## nickel (Fm-3m), under uniaxial tension along [100], all other stress components relaxed
PBEsol results
remark: past the first instability in PBEsol
lowest phonon frequency (over a small supercell's wavevectors without the translations, negative if imaginary, at 15% tensile strain): 1.69 THz
lowest phonon frequency (over a small supercell's wavevectors without the translations, negative if imaginary, at 17.5% tensile strain): 0.99 THz
lowest phonon frequency (over a small supercell's wavevectors without the translations, negative if imaginary, at 20% tensile strain): -0.80 THz
lowest phonon frequency (over a small supercell's wavevectors without the translations, negative if imaginary, at 30% tensile strain): -3.73 THz

## tantalum trialuminide (I4/mmm), D022, uniaxial [100] tension under a fixed hydrostatic pressure of 8 GPa, all other stress components relaxed, stress and strain taken as increments from the hydrostatic state
r2SCAN results
lowest phonon frequency (over a small supercell's wavevectors without the translations, negative if imaginary, at 10% tensile strain): 2.35 THz
lowest phonon frequency (over a small supercell's wavevectors without the translations, negative if imaginary, at 12.5% tensile strain): 1.45 THz